DFT results

| Compound | Method | Remark | Segregation energy relative to the most stable site in bulk Ir (negative = favourable) [eV] |
|---|---|---|---|
| intergranular diffusion of Th along the Σ5 (001) twist grain boundary of fcc Ir | DFT (PBEsol) | the same calculation in r2SCAN missed its lab check | -3.45 |